First-principles data

| Crystal | Space group | Case | Functional | Density [g/cm³] | Mean distance to the nearest neighbour [Å] | Lattice constant a [Å] | Lattice constant b [Å] | Lattice constant c [Å] |
|---|---|---|---|---|---|---|---|---|
| ordered In0.5Ga0.25Al0.25N | P1 | P1 configuration, 56% heteroatomic pairs | PBEsol | 6.040 | 1.963 | 6.651 | 7.477 | 7.479 |